Simulation summary

We ran r²SCAN on one P atom captured by the Ti monovacancy in TiN [Fm-3m] (P in 3-fold N coordination) and found that its smallest ħω of the three localized P modes in a rigid host lattice is 43 meV, its second-lowest of the three local vibrational mode energies of P (host atoms fixed) is 48 meV and its highest of the three localised-mode energies of phosphorus (frozen host) is 48 meV.